Q: What does GGA-PBEsol give for Ti3CrN2 (Imma)?
A: The magnetic moment is 0.14 μ_B/atom.

Q: What does GGA-PBEsol give for MnFe₅Co₆ (#65) (remark: doubtful)?
A: The magnetic moment is 1.28 μ_B/atom.

Task: estimate the HSE06 result for CaMn₂O₃ (#71).
Answer: magnetic moment 1.67 μ_B/atom

Q: What does r2SCAN+rVV10 give for RePt₂SSe₅ (#156)?
A: The magnetic moment is 0.28 μ_B/atom.

Task: estimate the SOGGA result for IrCo4Ni3 (C2/m).
Answer: magnetic moment 1.12 μ_B/atom

Task: estimate the HSE06 result for LaMnNP (#129) (+3% biaxial strain in the (001) plane, other dimensions held).
Answer: magnetic moment 0.47 μ_B/atom

Task: estimate the GGA-PBEsol result for NaBaVF₆ (#149) (+0.5% biaxial strain in the (0001) plane).
Answer: magnetic moment 0.22 μ_B/atom

Task: estimate the SCAN result for CuMnO2 (P-1).
Answer: magnetic moment 0.00 μ_B/atom